First-principles data

Compound & Symmetry & System & Method & Remark & Indium-115 isotropic HFC constant [MHz] & Axial hyperfine parameter b for indium-115 (with A∥ = a + 2b) [MHz] \\
\hline
c-diindium trioxide & - & selenium incorporated on the oxygen sublattice, charge +1, spin 1/2, about C1 symmetry, nucleus: In with 6 O at 2.11 to 2.27 Å, 4.48 Å from the atom with the most spin & r²SCAN on HSE06 geometries & this charge is never the stable one; rough, as it's sensitive to the k-mesh; the isotropic part lacks core polarization & -32.5 & 6.87 \\
cubic indium monophosphide & F4̄3m & manganese incorporated on the indium sublattice, charge -1, spin 5/2, about Td symmetry, nucleus: In with 4 P at 2.55 to 2.56 Å, 7.22 Å from the atom with the most spin, mean of 12 alike & r²SCAN on HSE06 geometries & the isotropic part lacks core polarization; in a test radical the isotropic part was over 25% off the all-electron value & 1.29 & 0.04 \\